First-principles data

* Cd3 Mg1 Se4 (P3m1): HSE06 theoretical min. direct gap 1.882 eV